Simulation summary

r²SCAN+rVV10 gives Bi5FrS8 in C2/m a computed band gap E_g of 1.3 eV.